crystal & symmetry & method & largest principal refractive index at 633 nm \\
\hline
Zr$_{3}$TiGe$_{4}$O$_{12}$ & Pm & r2SCAN with the gap of HSE06, with independent particles & 2.27 \\
NaSi$_{2}$N$_{3}$ & Cmc2$_{1}$ & r2SCAN with the gap of HSE06, with independent particles & 1.99 \\